{"formula": "SeOF2", "sg": "P21", "xc": "r²SCAN+rVV10", "density [g/cm³]": 4.08, "energy above competing phases [meV/atom]": 78, "cohesive energy [eV/atom]": 3.22}
{"formula": "Cd4Te3O11(TeO3)", "sg": "No. 2", "case": "(2-10) slab", "xc": "DFT-r2SCAN", "surface energy [J/m²]": 0.81}
{"formula": "Zr2TiO6", "sg": "P21/c", "xc": "DFT-r2SCAN", "magnetic moment [μB per atom]": 0.00}
{"formula": "Ag2CdGeTe2Se2", "sg": "C2", "xc": "DFT-r2SCAN", "electronic permittivity by r2SCAN": 9.78}
{"formula": "Ba8InRh7F40", "sg": "P-1", "xc": "DFT-HSE06", "calculated band gap with spin-orbit coupling [eV]": 2.57}
{"formula": "Sc5TlGa2", "sg": "No. 140", "xc": "r²SCAN+rVV10", "shear modulus [GPa]": 52, "Young's modulus [GPa]": 128}
{"formula": "Mo2RuB2", "sg": "No. 127", "xc": "DFT-r2SCAN", "magnetic moment [μB per atom]": 0.26}
{"formula": "Ta6CN2", "sg": "No. 162", "xc": "DFT-HSE06", "calculated band gap [eV]": 0.00}
{"formula": "Zr3WN6", "sg": "No. 36", "xc": "r²SCAN, with the LDA for the positron", "positron lifetime in the perfect crystal [ps]": 148}
{"formula": "KPbF5", "sg": "C2/c", "xc": "DFT-r2SCAN", "density [g/cm³]": 3.94, "energy above competing phases [meV/atom]": 29, "cohesive energy [eV/atom]": 3.54}
{"formula": "(110)-oriented Pb3TiO6 surface", "sg": "No. 12", "xc": "r²SCAN+rVV10", "semilocal ionisation energy [eV]": 4.76, "semilocal electron affinity [eV]": 3.51}
{"formula": "Dy3Al5O12", "sg": "No. 230", "expt.": "density = 6.193 g/cm³ (garnet)", "xc": "HSEsol", "density [g/cm³]": 6.40, "energy above competing phases [meV/atom]": -1}